DFT results

| Crystal | Symmetry | Method | Result |
|---|---|---|---|
| Ag8SeS2 | C2/m | r2SCAN | dNN(Ag–S) 2.44 Å; dNN(Ag–Se) 2.64 Å |
| Pd5In2Sn | I4/mmm | r2SCAN | atomic volume 16.8 A^3/atom |